DFT results

rhombohedral scandium lead antimonide Sc2PbSb (R-3m) was studied in MACE-MPA-0 (machine-learned potential), where its enthalpy of formation equals -0.59 eV/atom. rhombohedral calcium zirconium phosphide CaZrP2 (R-3m) was studied in PET-OMAD-S (machine-learned potential), where its enthalpy of formation equals -1.33 eV/atom.